First-principles data

Task: estimate the r2SCAN meta-GGA result for the coincidence interface of Al(111) with N-terminated TiN(111) (matched at 13:12 surface cells, rotated by 16.1°, TiN strained by -1.7% and -1.7%) (remark: not checked against measurements; an idealized interface; the clean interface may be only metastable).
Answer: work of separation for cohesive failure in the Al, leaving its interfacial layer bonded to the other side 2.13 J/m2

Q: What does RPBE give for the coincidence interface of Al(111) with Ti(0001) (matched at 13:12 surface cells, rotated by 16.1°, Ti strained by 0.2% and 0.2%) (remark: not checked against measurements; an idealized interface; a lower structure may exist; the misfit has moved into the conductor)?
A: The work of separation for cohesive failure in the Al, leaving its interfacial layer bonded to the other side is 1.66 J/m2.